1. rhombohedral W$_{2}$GaC [R3m, rhombohedral], +2.4% isotropic strain within the (0001) plane: DFT-HSE06 volume 13.4 Å^3/atom
2. monoclinic strontium triarsenide [C2/m, monoclinic]: HISS volume 25.7 Å^3/atom
3. 4H-tin disulfide: SCAN+rVV10 volume 23.2 Å^3/atom
4. tetragonal Cs$_{2}$Ba$_{2}$AsSb [P4mm, tetragonal]: r2SCAN+rVV10 volume 47.9 Å^3/atom
5. orthorhombic KCd$_{2}$InTe$_{2}$Se$_{2}$ [Fmm2, orthorhombic]: DFT-PBEsol volume 33.0 Å^3/atom
6. Sr2GaO4 [I4/mmm]: DFT-HSE06 volume 13.6 Å^3/atom
7. tetragonal TiRuIrSn [I$\bar{4}$m2, tetragonal]: PET-OMAD-S (machine-learned potential) volume 15.3 Å^3/atom
8. KHfO3 [C2/m]: DFT-HSE06 volume 14.3 Å^3/atom
9. LaNi4Ge [Cmmm]: DFT-HSE06 volume 14.5 Å^3/atom
10. ScRuCo2C [P4/mmm]: MACE-MPA-0 (machine-learned potential) volume 11.9 Å^3/atom
11. trigonal RbCsHg$_{2}$As$_{2}$ [P$\bar{3}$m1, trigonal]: DFT-PBEsol volume 32.8 Å^3/atom
12. monoclinic RuAsTe [P2$_{1}$/c, monoclinic]: DFT-PBEsol volume 19.5 Å^3/atom